Calculated properties

ωB97X-D3(BJ) gives the reactant complex of the gas-phase ligand exchange BH(CH3)2 + AlH3 → BH2CH3 + AlH2(CH3) (singlet) a B-C bond length (bond that breaks during the reaction) of 1.60 Å, a Mayer bond order of the B–C bond broken in the reaction of 1.23, an Al-H bond length (bond that breaks during the reaction) of 1.72 Å, a Mayer bond order of the Al–H bond broken in the reaction of 0.47, a separation of the boron and hydrogen atoms between which the reaction forms a bond of 1.32 Å and a MBO of the B–H bond that forms in the reaction of 0.46.